DFT results

Compound; Space group; Case; Theory; Remark; Result; experimental value
SrYGa4; I-4m2; (100) surface, 8.4 Å film; mBEEF; doubtful: it includes the strain energy of another functional's geometry; E_surf 0.99 J/m²; -
TaSi7C8; Cm; neutral tantalum antisite on the silicon site (TaSi) (site 7 of 7), 32-atom cell, from the pure elements; PET-OMAD-S (machine-learned potential); -; defect formation enthalpy ΔHf 2.47 eV; -
SrGaTaO5; C2/c; (110) surface, 10.4 Å film; N12-SX; -; electron affinity χ 1.39 eV; -
Ti4MoBi; C2/m; -; DFT-PBEsol; -; lowest q = 0 optical phonon frequency ν_opt (minus sign if imaginary) 105.1 cm⁻¹; -
CuInBrI3; P1; Cd substituting for In, 1 in 5; vdW-DF3-opt1; doubtful: it includes the strain energy of another functional's geometry; substitution energy E_sub 0.54 eV; -
HfTiZnGa; I-4m2; neutral titanium antisite on the gallium site (TiGa), 32-atom cell; DFT-r2SCAN; -; "average nearest-neighbor outward relaxation at the defect site 0.003 angstrom; largest displacement of a host atom 0.032 angstrom"; -
Sr4RhAg (001); C2/c; 11.5 Å film; DFT-HSE06; -; calculated energy band gap 0.00 eV; -
HfIrRhSn; I-4m2; -; DFT-HSE06; doubtful: the average over energy may be far from the value at the Fermi level itself, and can even change the other way; density of states within about 0.4 eV of the Fermi energy 0.134 states/eV per atom; -
Ti3Ni4; R-3; rhodium substituting for nickel (RhNi) (14-fold site), 1 in 16; DFT-HSE06; -; density of states within about 0.4 eV of the Fermi energy 0.500 states/eV per atom; -
Ga2Se2Te; I41md; mercury substituting for gallium (HgGa), 1 in 16; DFT (LDA); -; "calculated widest DOS gap near the Fermi level EF 1.450 eV; calculated energy gap between occupied and unoccupied states 0.000 eV"; -
In2S3; Cc; -; PET-OMat-S+D3(BJ) (machine-learned potential); -; E_f -0.65 eV atom⁻¹; In2S3 (I41/amd): formation enthalpy = -355.8 kJ/mol (298 K)
Mn5Fe2Ni3; P4/mmm; -; DFT-PBEsol; -; mean atomic volume 11.3 A^3/atom; -